First-principles data

According to HSE06, a statistically disordered mixed crystal of Zr0.952Mo0.048S2 in P-3m1 has a computed VBM–CBM gap of 1.13 eV.
At the r2SCAN+rVV10 level, a (010)-oriented surface of tellurium(IV) oxide in C2/c (terminated by Te over 2 O) shows an energy separation of unfilled surface states below the conduction-band bottom of 0.11 eV and a mean tensile surface stress (τ11 + τ22)/2 of 0.1 N/m.
At the r2SCAN level, a (100)-oriented surface of CaGeSiO5 in C2/c (terminated by O over O and CaGeSiO) shows a surface energy γ of 0.67 J m-2.
At the DD-RSH-CAM level, an Ag(i) center in m-hafnium dioxide (remark: further charges may be stable) shows a (+3/+2) CTL above the VBM of 1.50 eV, a (+3/+2) CTL below the CBM of 5.37 eV, a (+2/+1) CTL above the VBM of 2.13 eV, a (+2/+1) CTL below the CBM of 4.73 eV, a (+1/−1) CTL above the VBM of 5.57 eV and a (+1/−1) CTL below the CBM of 1.30 eV.
At the r2SCAN with HSE06 band edges level, a Cr(Sb) center in Bi3SbO7 in P-1 (site 1a at 0 0 0) shows a zero-phonon transition energy for electron capture by the q = -1 defect of 1.81 eV, a Franck-Condon shift dFC for capture of an electron by a center of charge -1 of 0.85 eV, an avg. phonon energy (e⁻ capture at q = -1) of 69 meV, a lower-bound Huang-Rhys factor for capture of an electron by the defect with charge -1 of 12.3, a configuration-coordinate crossing-point barrier for electron capture by the -1 charge state of 0.27 eV and an emission peak energy for radiative electron capture in charge state -1 of 0.96 eV.
At the r2SCAN+U level, a v(O)⁰ center in α-VO4Te (site 4e at 0.24 0.55 0.51, O-rich) shows an E_form of 3.33 eV.
According to r2SCAN, a (001)-oriented surface of AlFe4Si3 in P4/mmm (terminated by a half-occupied layer of AlSi over 2 Fe) has a surface energy γ of 3.13 J m-2.
According to r2SCAN, the (111) surface of NbSi in Cmcm (ending in Si over Nb) has a surface energy γ of 1.40 J m-2.
At the r2SCAN level, a (001)-oriented surface of lanarkite (dilead oxide sulfate) (terminated by O over S) shows a Δz of surface O (positive away from the slab center) of -0.21 Å.
At the r2SCAN+rVV10 level, Y6CN2 in C2/m shows an energy cost of exfoliation per unit area (ΔE_exf) of 129.8 meV/Å², an E_exf per atom of 471 meV atom⁻¹, a Fermi-level DOS of the isolated layer of 0.63 per eV per atom, a monolayer work function of 3.82 eV and a M_tot (monolayer) of 2.32 μB per formula unit.
According to HSE06, a V(Ti) center in barium titanium oxide in C2221 (site 8c at 0.02 0.33 0.85) has a (+2/+1) CTL above the VBM of 0.60 eV, a (+2/+1) CTL below the CBM of 3.00 eV, a (+1/0) CTL above the VBM of 0.63 eV, a (+1/0) CTL below the CBM of 2.97 eV, a (0/−2) CTL above the VBM of 1.15 eV and a (0/−2) CTL below the CBM of 2.46 eV.
According to r2SCAN+U, a V(Te)⁰ center in Fe2O5Te in P21/c (Te-rich) has a formation energy of the unrelaxed defect of 9.22 eV and a ΔM_net of 0.0 μ_B.
At the r2SCAN+rVV10 level, the (110) surface of KBiP2S7 in P21/c (ending in S over S, from the bulk band edges) shows an ionization potential (IP) of 6.23 eV.
According to r2SCAN, a (010)-oriented surface of WCu2O4 in P-1 (terminated by a half-occupied layer of O over a half-occupied layer of O and CuW) has a surface energy γ of 0.22 J m-2.
At the r2SCAN+rVV10 level, rhenium selenide sulfide in P-1 shows a formation enthalpy of -0.57 eV per atom.
According to r2SCAN with HSE06 band edges, an Al(Ge) center in stannite CZGSe in I-42m (in the growth that favours it most) has an E_f(q = 0, EF = E_VBM) of 0.69 eV and an E_f(q = -1, EF = E_VBM) of 0.73 eV.
According to HSE06, a (10-14)-oriented surface of HfMgN2 in R-3m (terminated by HfMgN2 over HfMgN2, from the bulk band edges) has an electron affinity (EA) of 2.51 eV.
According to r2SCAN, the (10-2) surface of PrSc3(BO3)4 in C2/c (ending in half a plane of B4O12 over PrSc3, from the bulk band edges) (remark: 4f levels left out) has an electron affinity (EA) of 2.67 eV.
At the r2SCAN level, a dilute Ge impurity in platinum (remark: it replaces Pt) shows a solution energy relative to the elemental solute of -0.80 eV, a solution enthalpy at the solid solubility limit of 0.49 eV, a solute relaxation volume of -0.6 Å³ per solute atom and a strongest impurity–vacancy binding energy (vacancy on a neighbouring site) of 0.27 eV.
According to r2SCAN, a (021)-oriented surface of RuBaO4F in P-1 (terminated by O over O, O, O and BaRuF) has a Δz of surface O (positive away from the slab center) of 0.08 Å.
According to r2SCAN+rVV10, a statistically disordered mixed crystal of Ga0.756In0.244Sb in F-43m has a mean nearest-neighbour Ga–Sb distance of 2.66 Å and a mean nearest-neighbour In–Sb distance of 2.79 Å.
According to r2SCAN+rVV10 with HSE06 band edges, a P(Si) center in ZnAg2SiTe4 in I-4 has a (+1/0) CTL above the VBM of 0.59 eV, a (+1/0) CTL below the CBM of 0.96 eV, a (0/−1) CTL above the VBM of 1.02 eV and a (0/−1) CTL below the CBM of 0.53 eV.
At the r2SCAN with HSE06 band edges level, a Ge(B) center in Zn4B6O13 in I-43m shows a number of unpaired electrons in the +1 charge state of 0.00, a number of unpaired electrons in the 0 charge state of 1 and a number of unpaired electrons in the -1 charge state of 0.00.
According to r2SCAN with HSE06 band edges, a V(Zn) center in PtZnBa3O6 in R-3c (in the growth that favours it most) (remark: further charges may be stable) has a formation energy ΔEf with the Fermi level at the center of the bandgap of -0.07 eV.
At the r2SCAN level, Pt5Co in Cmmm shows a total magnetic moment per atom of 0.60 μ_B/atom.
At the r2SCAN+rVV10 level, HgBiO2Cl in P21/m shows a monolayer EA of 3.66 eV, a vertical distance between the top and bottom atoms of a layer of 6.15 Å, a stacking period per layer in the parent crystal of 6.03 Å and a closest interlayer contact distance of 3.25 Å.
According to r2SCAN, interstitial boron diffusion in rhombohedral lithium metatantalate (q = +3) has an energy barrier for migration along [1 2 -1] of 1.21 eV and an upper bound for the barrier height of long-range 3-D migration of 1.26 eV.
According to r2SCAN, a (110)-oriented surface of Al20Cr2Y in Fd-3m (terminated by a half-occupied layer of CrAl over 2 Al) has a Cr magnetic moment (topmost sites, within atomic spheres) of 3.45 μ_B.
At the r2SCAN level, a random alloy of Sr2Cu0.75Pd0.25O3 in Immm shows a formation enthalpy of -2.31 eV per atom.
At the r2SCAN+rVV10 level, a statistically disordered mixed crystal of ZnTe0.378Se0.622 in F-43m shows a V/N of 24.5 Å3/atom.
According to HSE06, the (010) surface of Ba3Al4O9 in P-1 (ending in Ba over O, from the bulk band edges) has an ionization potential (IP) of 5.09 eV.
At the r2SCAN level, the (01-12) surface of Pd3CuAl4 in R3 (ending in Al over PdAl and Cu) shows a vacuum work function of 4.65 eV.